Calculated properties

formula; symmetry; case; method; VBM depth below vacuum [eV]
TiS2(010); Pca21, no. 29; 11.8 Å thin film; r2SCAN; 6.05
BaLa2ZrO6(001); P21/c, no. 14; 12.0 Å thin film; PBEsol; 4.22